| Crystal | System | Theory | Remark | Result |
|---|---|---|---|---|
| β-Si3N4(0001) (6.0 NH2/nm², 6.0 NH/nm²) | Al atom (in AlCl2H5HfN3; bonded to 2 N and 2 Cl) of the adsorbed product of the step Hf-N-H* + AlCl3 → Hf-N-AlCl2* + HCl (earlier: HfCl4 binds at N-H and loses Cl as HCl, then NH3 replaces the grafted group's Cl with NH2, releasing HCl (three times)), adsorbate coverage of 0.67 per nm² | r2SCAN+rVV10 | the product may have lower forms | shortest Al–N bond length 1.81 Å; distance from Al to its farthest bonded N neighbor 1.91 Å; shortest Al–Cl bond length 2.13 Å; distance from Al to its farthest bonded Cl neighbor 2.20 Å; vertical distance above the highest heavy atom of the adsorbate-free surface 2.8 Å |
| gaseous tris(diethylamido)aluminium (Al(NEt2)3) | Al atom (bonded to 3 N), isolated molecular species | r2SCAN+rVV10 | - | shortest Al–N bond length 1.78 Å; distance from Al to its farthest bonded N neighbor 1.79 Å |
| clean AlN(10-10) | surface Al atom (bonded to 4 N, and to Al of the adsorbate; 1.1 Å below the adsorbate-free surface's top heavy atom) beside intact adsorbed AlCl3, adsorbate coverage of 1.08 per nm² | r2SCAN+rVV10 | at best metastable, as a reacted form is lower | shortest Al–N bond length 1.80 Å; distance from Al to its farthest bonded N neighbor 1.88 Å; distance from Al to the bonded Al atom of the adsorbate 2.44 Å |
| (101)-oriented α-cristobalite SiO2 with a single-silanol surface concentration of 4.9 × 10¹⁴ cm⁻² | Al atom (bonded to 3 N, and to O of the surface) of intact adsorbed Al(NMe2)3, adsorbate coverage of 0.61 per nm² | r2SCAN+rVV10 | at best metastable, as a reacted form is lower | shortest Al–N bond length 1.81 Å; distance from Al to its farthest bonded N neighbor 1.86 Å; adsorbate–surface Al–O bond length 1.93 Å; vertical distance above the highest heavy atom of the adsorbate-free surface 1.7 Å |
| gaseous tris(dimethylamido)aluminium dimer ([Al(NMe2)3]2) | Al atom (bonded to 4 N; one of 2 alike), isolated molecular species | r2SCAN+rVV10 | - | shortest Al–N bond length 1.80 Å; distance from Al to its farthest bonded N neighbor 1.96 Å |